DFT results

Calculations on the 180° domain wall on (100) in polar orthorhombic (Pca21) Hf0.5Zr0.5O2 (with the tetragonal pattern reversed and the polar layers in register, cations ordered in planes that alternate along c, at -1% biaxial strain across the polar axis) with DFT-PBEsol (remark: not checked against measurements; the functionals may have ended in unlike forms of the wall) yield a domain wall energy of 206.3 mJ/m².